We ran r2SCAN on Co migration along the Σ5 (210)[001] symmetric tilt grain boundary in fcc Rh (remark: this method missed its lab check) and found that its Co–V pair migration energy along [001] (Rh sites) is 1.23 eV, its Co–V pair migration energy along [1-20] (Rh sites) is 1.58 eV, its Co interstitial/interstitialcy migration energy, [001] direction is 1.24 eV and its Co interstitial/interstitialcy migration energy, [1-20] direction is 1.80 eV.

When the band of the bend of CH bonded to two C and two Ru (one mode per cell) at the reacting site after the step RuCp2 → C10H9Ru* + H* (RuCp2 dissociates at a C-H bond of a ring) on Ru(0001), with a quarter layer of O in hcp hollows (2×2) (1.0 nm² cell) is calculated with rev-vdW-DF2 (remark: such values missed their lab check in r2SCAN+rVV10; the product may have lower forms), the harmonic vibrational wavenumber ν̃ is 718 cm⁻¹.